Task: estimate the PET-MAD (a learned potential) result for oxygen on a monolayer of Li on Ru(0001).
Answer: ΔE_ads(O, θ = 1/4 ML) -5.61 eV, differential O adsorption energy from 1/4 to 1/2 ML -3.10 eV, ΔE_ads(O, 1/2 → 1 ML) -3.89 eV and perpendicular O–substrate stretch at θ = 1/4 ML 530 1/cm